Calculations on CIF3 in Cmc21 with r2SCAN+D3(BJ) yield an E_form of -1.37 eV per atom.
With r2SCAN meta-GGA, we obtain for ScMnS3 in Pnma an E_form of -1.49 eV per atom.